Simulation summary

rhombohedral Ba<sub>2</sub>SrMn<sub>2</sub>O<sub>8</sub> in R-3m | HSE06 hybrid DFT | calculated band gap: 3.41 eV
RbK2OCl in P4/mbm | HSE06 hybrid DFT | calculated band gap: 2.20 eV